crystal	space group	measured	theory	remark	formation energy per atom [eV/atom]
praseodymium oxyselenide (Pr₂O₂Se)	P3̄m1	-	MS-B86bl	-	-3.1
VPt	P4/nmm	-	DFT-LDA	-	-0.4
MoCu3	Fm-3m	-	RPA@r²SCAN	-	0.4
NbTaIn₂O₈	P2	-	WC	doubtful: it includes the strain energy of another functional's geometry	-2.4
W₂MoSe₃Te₃	P3m1	-	PET-OMat-S (machine-learned potential)	doubtful: it includes the strain energy of another functional's geometry	-0.1
In₂Bi₂BaO₇	R32	-	optB88-vdW	doubtful: it includes the strain energy of another functional's geometry	-1.6
Ni₃NbTi₂	Amm2	-	PET-OMat-S (machine-learned potential)	-	-0.1
oxygen difluoride (OF₂)	Fm3̄m	-	RPA@r²SCAN	-	1.5
Cd₃Zr	Pm3̄m	-	MACE-MPA-0 (machine-learned potential)	-	-0.1
Sc2Rh4Ag2B	I4/mmm	-	r2SCAN meta-GGA	-	-0.6
FeCa₂O₃Br	P4/nmm	-	HSE06+D3(BJ)	not the ground state	-2.5
Al₃CuNiPtZr₃	P6̄	-	MACE-MPA-0 (machine-learned potential)	-	-0.7
CuCo	P3̄m1	-	DFT-LDA	doubtful: it includes the strain energy of another functional's geometry	0.2
Ga₂ZnLiSc₄	P4/mmm	-	vdW-DF	doubtful: it includes the strain energy of another functional's geometry	-0.4
CdCsAs₃O₆	R3	-	DFT-LDA	doubtful: it includes the strain energy of another functional's geometry	-1.4
Li₂Ba₂AsBi	P6̄m2	-	DFT (PBEsol)	-	-0.9
Pt₃V₂	Cmcm	-	AM05	doubtful: it includes the strain energy of another functional's geometry	-0.5
tin monocarbide (SnC)	P3m1	-	DFT (PBEsol)	-	1.2
CBrN	R3m	CBrN (Pmmn): formation enthalpy = 32.5 kcal/mol (298 K, alkaline hydrolysis calorimetry)	RPA@r²SCAN	-	0.4
La2TaNbN4O2	Pm	-	MACE-MPA-0 (machine-learned potential)	-	-2.0
Ga₆InAs₇	R3m	-	DFT (PBEsol)	-	-0.3
La₂BaO₄	Cmcm	-	MACE-MPA-0 (machine-learned potential)	-	-3.3
V₅Te₂	I4/mmm	-	PET-OMat-S (machine-learned potential)	doubtful: it includes the strain energy of another functional's geometry	-0.1
TaMo2O8	P-3m1	-	r²SCAN+rVV10	-	-2.4
Sc4Se3Te3	R-3m	-	HSE06+D3(BJ)	doubtful: it includes the strain energy of another functional's geometry	-1.7
CuAuLaCa	F4̄3m	-	PET-OMAD-S (machine-learned potential)	-	-0.5
Pt₃CrY₂Si₄	P4̄m2	-	SevenNet-l3i5 (machine-learned potential)	-	-1.0
Al₄V	Im3̄m	-	r2SCAN meta-GGA	-	0.1
BeHg5Te6	P3m1	-	r2SCAN meta-GGA	-	-0.2
Pt₃Fe₄Mn	Pmm2	-	r2SCAN meta-GGA	not the ground state; doubtful: it includes the strain energy of another functional's geometry	-0.2
KHCl₂	I4/mcm	-	DFT-LDA	doubtful: it includes the strain energy of another functional's geometry	-1.5
GaBi4Se7	P-3m1	-	r²SCAN+rVV10	-	-0.4